Task: estimate the r²SCAN+rVV10 result for the reaction NH3(g) → NH2* + H* (dissociative adsorption) at two top atoms that surface each other across a trough (bare Si and bare Si) on otherwise H-terminated Si(110) (1.25 nm² supercell).
Answer: d_N-Si (new bond, final state) 1.73 angstrom and d_H-Si (new bond, final state) 1.49 angstrom